compound, space group, system, method, remark, result
cubic AuSb2 (gold diantimonide), "Pa-3, cubic", r2SCAN lattice parameters and atomic positions, r²SCAN + spin-orbit coupling + Boltzmann transport with a constant relaxation time, the same calculation in r2SCAN missed its lab check on Hall coefficients for a constant mean free path, initial slope dρ_H/dB of the ordinary Hall resistivity at 295 K (negative if electron-like) -3.35 ×10⁻¹⁰ m³/C
tetragonal Bi2Pd, -, r2SCAN lattice parameters and atomic positions, PBEsol + Boltzmann transport with a constant relaxation time, "the same calculation in r2SCAN missed its lab check on Hall coefficients for a constant mean free path; without dispersion, so weakly bound layers or chains may lie too far apart; the lattice has imaginary phonons at 295 K in one or more functionals", "ordinary low-field Hall coefficient R_H for B ∥ a at 295 K (negative for electrons) -0.814 ×10⁻¹⁰ m³/C; ordinary part of the weak-field Hall coefficient at 295 K for H//c (R_H < 0 if electron-like) -1.71 ×10⁻¹⁰ m³/C; ordinary R_H at 295 K (low-field limit, directional average, negative if electron-like) -1.11 ×10⁻¹⁰ m³/C"
tetragonal GeTeZr, "P4/nmm, tetragonal", r2SCAN lattice parameters and atomic positions, LAK + Boltzmann transport with a constant relaxation time, the same calculation in r2SCAN missed its lab check on Hall coefficients for a constant mean free path; so anisotropic that a polycrystal's value can lie far from the mean, "ordinary low-field Hall coefficient R_H for B ∥ a at 295 K (negative for electrons) -7.52 ×10⁻¹⁰ m³/C; ordinary part of the weak-field Hall coefficient at 295 K for H//c (R_H < 0 if electron-like) 2.08 ×10⁻¹⁰ m³/C; ordinary R_H at 295 K (low-field limit, directional average, negative if electron-like) -4.32 ×10⁻¹⁰ m³/C"
tetragonal Hf2Si (dihafnium silicide), "I4/mcm, tetragonal", r2SCAN lattice parameters and atomic positions, PBEsol + Boltzmann transport with a constant relaxation time, the same calculation in r2SCAN missed its lab check on Hall coefficients for a constant mean free path; a component's sign depends on the scattering that is assumed; so anisotropic that a polycrystal's value can lie far from the mean, "ordinary low-field Hall coefficient R_H for B ∥ a at 295 K (negative for electrons) 1.31 ×10⁻¹⁰ m³/C; ordinary part of the weak-field Hall coefficient at 295 K for H//c (R_H < 0 if electron-like) 20.9 ×10⁻¹⁰ m³/C; ordinary R_H at 295 K (low-field limit, directional average, negative if electron-like) 7.85 ×10⁻¹⁰ m³/C"
ScCu2, I4/mmm, r2SCAN structure, PBEsol + Boltzmann transport with a constant relaxation time, the same calculation in r2SCAN missed its lab check on Hall coefficients for a constant mean free path, "ordinary low-field Hall coefficient R_H for B ∥ a at 295 K (negative for electrons) -2.48 ×10⁻¹⁰ m³/C; ordinary part of the weak-field Hall coefficient at 295 K for H//c (R_H < 0 if electron-like) 1.22 ×10⁻¹⁰ m³/C; ordinary R_H at 295 K (low-field limit, directional average, negative if electron-like) -1.25 ×10⁻¹⁰ m³/C"
orthorhombic Cu2Lu, "Imma, orthorhombic", "crystal structure from r²SCAN, cell edges a, b, c in order of increasing length", LAK + Boltzmann transport with a constant mean free path, the same calculation in r2SCAN missed its lab check, "ordinary low-field Hall coefficient R_H for B ∥ a at 295 K (negative for electrons) -0.437 ×10⁻¹⁰ m³/C; ordinary Hall effect (OHE) coefficient in a weak b-axis magnetic field at 295 K (negative for electrons) 0.418 ×10⁻¹⁰ m³/C; ordinary part of the weak-field Hall coefficient at 295 K for H//c (R_H < 0 if electron-like) 1.42 ×10⁻¹⁰ m³/C; ordinary R_H at 295 K (low-field limit, directional average, negative if electron-like) 0.466 ×10⁻¹⁰ m³/C"
orthorhombic CoGe2Y, "Cmcm, orthorhombic", "after r2SCAN structural relaxation, unit cell with c < a < b", PBEsol + Boltzmann transport with a constant relaxation time, the same calculation in r2SCAN missed its lab check on Hall coefficients for a constant mean free path; so anisotropic that a polycrystal's value can lie far from the mean, "ordinary low-field Hall coefficient R_H for B ∥ a at 295 K (negative for electrons) 2.88 ×10⁻¹⁰ m³/C; ordinary Hall effect (OHE) coefficient in a weak b-axis magnetic field at 295 K (negative for electrons) 0.579 ×10⁻¹⁰ m³/C; ordinary part of the weak-field Hall coefficient at 295 K for H//c (R_H < 0 if electron-like) 1.38 ×10⁻¹⁰ m³/C; ordinary R_H at 295 K (low-field limit, directional average, negative if electron-like) 1.61 ×10⁻¹⁰ m³/C"
cubic Be5Pd, "F-43m, cubic", r2SCAN lattice parameters and atomic positions, PBEsol + Boltzmann transport with a constant mean free path, the same calculation in r2SCAN missed its lab check, initial slope dρ_H/dB of the ordinary Hall resistivity at 295 K (negative if electron-like) 8.44 ×10⁻¹⁰ m³/C